First-principles data

formula  system  method  remark  internal bias voltage at zero displacement field (top minus bottom electron barrier height) [V]
short-circuited TiN(111)/Pca2_1-Hf$_{0.5}$Zr$_{0.5}$O$_2$(001)/TiN(111) heterostructure with each electrode terminated by its Ti plane  8 cation planes thick, ordered alloy, rock-salt TiN strained to fit the film, abrupt single-domain model, polarization counted from cubic fluorite, with Pt in place of the metal of the electrode's first plane at its top interface  RPBE on r²SCAN+rVV10 geometries  not checked against measurements; an electrode reconstructed; such voltages were far off in lab checks, mostly with the wrong sign  1.81
a shorted capacitor of polar (Pca21) Hf0.5Zr0.5O2 (001) between O-ended IrO2(100) electrodes  8 cation planes thick, ordered alloy, rutile IrO2 strained to fit the film, abrupt single-domain model, polarization counted from cubic fluorite, with 1/2 O removed for each outermost cation at its top interface  LDA on r²SCAN+rVV10 geometries  not checked against measurements; an electrode reconstructed; such voltages were far off in lab checks, mostly with the wrong sign  -0.70
ferroelectric Pca2_1 Hf$_{0.5}$Zr$_{0.5}$O$_2$(001) film sandwiched between W(110) electrodes under short-circuit conditions  8 cation planes thick, ordered alloy, bcc W strained to fit the film, abrupt single-domain model, polarization counted from cubic fluorite, with Mg in place of all the outermost cations and 1 O removed for each outermost cation at its top interface  r²SCAN+rVV10  not checked against measurements; such voltages were far off in lab checks, mostly with the wrong sign  0.73
hexagonal wurtzite Al$_{0.67}$Sc$_{0.33}$N(0001) slab between the Ti-terminated (111) surfaces of two TiN electrodes shorted together  8 cation planes thick, ordered alloy with zigzag chains of the rarer cation, rock-salt TiN strained to fit the film, abrupt single-domain model, with Nb in place of the metal of the electrode's first plane at its top interface  PBEsol on r²SCAN+rVV10 geometries  not checked against measurements; the electrode is strained by up to 5.6%; such voltages were far off in lab checks, mostly with the wrong sign  -0.04
ferroelectric Pca2_1 Hf$_{0.5}$Zr$_{0.5}$O$_2$(001) film sandwiched between Mo(110) electrodes under short-circuit conditions  8 cation planes thick, ordered alloy, bcc Mo strained to fit the film, abrupt single-domain model, polarization counted from cubic fluorite, with Ta in place of all the outermost cations and 1/2 O added for each outermost cation at its top interface  LDA on r²SCAN+rVV10 geometries  not checked against measurements; such voltages were far off in lab checks, mostly with the wrong sign  0.26
wurtzite Al$_{0.67}$Sc$_{0.33}$N(0001) capacitor with short-circuited Mo(110) electrodes  8 cation planes thick, ordered alloy with zigzag chains of the rarer cation, bcc Mo strained to fit the film, single domain, with In in place of all the outermost cations at its top interface  PBEsol on r²SCAN+rVV10 geometries  not checked against measurements; an interface reacted; such voltages were far off in lab checks, mostly with the wrong sign  0.15
ferroelectric Pca2_1 HfO$_2$(111) film sandwiched between Ru(0001) electrodes under short-circuit conditions  6 cation planes thick, hcp Ru strained to fit the film, abrupt single-domain model, polarization counted from cubic fluorite, with 1 O removed for each outermost cation at its top interface  RPBE on r²SCAN+rVV10 geometries  not checked against measurements; such voltages were far off in lab checks, mostly with the wrong sign  -0.36
a shorted capacitor of polar (Pca21) ZrO2 (001) between Mo(110) electrodes  8 cation planes thick, bcc Mo strained to fit the film, abrupt single-domain model, polarization counted from cubic fluorite, with 1/2 O added and 1/2 H added for each outermost cation at its top interface  PBEsol on r²SCAN+rVV10 geometries  not checked against measurements; such voltages were far off in lab checks, mostly with the wrong sign  -0.09
ferroelectric Pca2_1 Hf$_{0.5}$Zr$_{0.5}$O$_2$(111) film sandwiched between Ru(0001) electrodes under short-circuit conditions  6 cation planes thick, ordered alloy, hcp Ru strained to fit the film, abrupt single-domain model, polarization counted from cubic fluorite, with Hf in place of all the outermost cations at its top interface  TASK on r²SCAN+rVV10 geometries  not checked against measurements; such voltages were far off in lab checks, mostly with the wrong sign  -0.08
shorted capacitor of wurtzite Al$_{0.67}$Sc$_{0.33}$N (0001) between a molybdenum (110) bottom electrode and a tungsten (110) top electrode  8 cation planes thick, ordered alloy with zigzag chains of the rarer cation, bcc Mo and bcc W strained to fit the film, abrupt single-domain model  RPBE on r²SCAN+rVV10 geometries  not checked against measurements; such voltages were far off in lab checks, mostly with the wrong sign  -0.02
Pca2_1 Hf$_{0.5}$Zr$_{0.5}$O$_2$(001) ferroelectric capacitor with RuAl(110) top and bottom electrodes in short circuit  8 cation planes thick, ordered alloy, CsCl-type RuAl strained to fit the film, abrupt single-domain model, polarization counted from cubic fluorite, with 1/2 O removed and 1/2 N added for each outermost cation at its top interface  r²SCAN+rVV10  not checked against measurements; such voltages were far off in lab checks, mostly with the wrong sign  0.01
MFM capacitor at 0 V (ferroelectric: Pca21 Hf$_{0.5}$Zr$_{0.5}$O$_2$ (111), both electrodes: Ir (111))  6 cation planes thick, ordered alloy, fcc Ir strained to fit the film, abrupt single-domain model, polarization counted from cubic fluorite, with 1 O added for each outermost cation at its top interface  PBEsol on r²SCAN+rVV10 geometries  not checked against measurements; such voltages were far off in lab checks, mostly with the wrong sign  0.80